formula, space group, functional, Debye characteristic temperature from elastic data [K]
ScHf4, I4/m, PBEsol, 230.3
ZnSc2SSe3, P1, PBEsol, 169.3
ZrIn2Ga, I4/mmm, HSE06, 346.1
BeCd2ZnTe4, R3m, PBEsol, 195.8
CdZn2SeTe2, P2, PBEsol, 225.3
Pb5CdSe6, C2/m, PBEsol, 195.2
RhPt, P4/nmm, r2SCAN, 346.2
ScCuSTe, C2/m, PBEsol, 284.3
CuSbS, Pmn21, PBEsol, 246.2
RbSr2TaO5, Immm, HSE06, 397.8
KLiMgTe2, P3m1, PBEsol, 206.5
MgHg2ZnSe4, R3m, HISS, 197.9
YTiNO2, I212121, PBEsol, 638.5
In2GaAlSb4, Cm, PET-OMAD-S (machine-learned potential), 221.3
ZrNiGeSi, Pmn21, PBEsol, 368.9
CsBi2F7, Cmmm, optB88-vdW, 222.9
LaInCu2O4, P-3m1, PBEsol, 267.2
CdZn4S4Se, I-4m2, PBEsol, 302.4
Ta3W5, Pmm2, PBEsol, 299.2
MoAsP, C2/m, r2SCAN, 495.5
Ga3InAsSb2P, Pm, PBEsol, 279.1
Pb6SeSTe4, C2/m, GFN1-xTB (tight binding), 252.1
Ag3Cu5, Cmmm, PET-MAD-S 1.6 (machine-learned potential), 290.1
CaNiSi2, R-3m, HSE06, 478.4